formula, symmetry, theory, phonon-limited resistivity at 300 K [μΩ cm], phonon-limited mean free path of electrons at 300 K [nm]
L21 Ru₂FeSn, -, "phonons alone in PBEsol, with the spins held in order, at 300 K", 14.86, 11.9
hexagonal Fe₃Sn, -, "phonons alone in PBEsol, with the spins held in order, at 300 K", 21.10, 7.6
Fe₂CoRh, Fm-3m, "phonons alone in PBEsol, with the spins held in order, at 300 K", 3.92, 53.9
Heusler Co₂VSn, -, "phonons alone in PBEsol, with the spins held in order, at 300 K", 115.19, 1.4
WMn₂B₄, Immm, "phonons alone in PBEsol, with the spins held in order, at 300 K", 12.27, 15.5
VMn2B4, Immm, "phonons alone in PBEsol, with the spins held in order, at 300 K", 16.25, 8.3
CoRh₂Zn, Fm-3m, "phonons alone in PBEsol, with the spins held in order, at 300 K", 7.61, 32.0
quaternary Heusler MnCoNiSn, -, "phonons alone in PBEsol, with the spins held in order, at 300 K", 8.50, 15.1
NbMn2B4, Immm, "phonons alone in PBEsol, with the spins held in order, at 300 K", 12.13, 14.1
Co₃AuN, Pm-3m, "phonons alone in PBEsol, with the spins held in order, at 300 K", 19.63, 11.7